Q: What does optB86b-vdW give for monolayer WS2 on a polar monolayer of CuGaP2Se6 (2×2 on 1×1 cells, the polar layer strained to fit, the polar layer's dipole towards WS2, which lies on its side with the Cu) (remark: not checked against measurements)?
A: The vacuum-aligned VBM (upper-side vacuum) is -5.613 eV and the vacuum-aligned CBM (top-side vacuum reference) is -4.644 eV.

Task: estimate the rev-vdW-DF2 with spin-orbit coupling result for a 0°-aligned WSe₂/WSe₂ bilayer (bottom layer AbA, top layer BcB) (out-of-plane pressure of 1 GPa, stacking labeled bottom to top, anions in uppercase) (remark: not checked against measurements).
Answer: energy of the valence band top at K measured from the vacuum level above -5.089 eV, layer 1 character of the valence-band maximum (bottom layer = 1) 1 %, layer 2 character of the valence-band maximum (bottom layer = 1) 99 %, CBM energy at 0.56 of the distance from Γ to K, referenced to the top-surface vacuum level -4.024 eV, projected weight of the lowest-energy conduction band state on layer 1 from the bottom 62 % and projected weight of the lowest-energy conduction band state on layer 2 from the bottom 38 %

Q: What does rev-vdW-DF2 give for an antiparallel bilayer of PtS2 in AbC AcB stacking (at -2% biaxial strain, sites lettered from the bottom, anions in capitals) (remark: not checked against measurements)?
A: The vacuum-aligned VBM (upper-side vacuum) is -5.985 eV and the vacuum-aligned CBM (top-side vacuum reference) is -4.857 eV.

Task: estimate the HSE06 on r²SCAN+rVV10 geometries result for a parallel-stacked PtSe₂ (top)/HfS₂ (bottom) bilayer in the AbC BcA configuration (sites labeled bottom to top, uppercase for anions and lowercase for cations, strained to the same lattice parameter) (remark: not checked against measurements).
Answer: zone-center VBM energy with the top-side vacuum level set to zero -6.014 eV, layer 1 character of the valence-band maximum (bottom layer = 1) 0.00 %, layer 2 character of the valence-band maximum (bottom layer = 1) 100 %, energy of the conduction band bottom at M with the top-side vacuum level set to zero -4.897 eV, projected weight of the lowest-energy conduction band state on layer 1 from the bottom 100 % and projected weight of the lowest-energy conduction band state on layer 2 from the bottom 0.00 %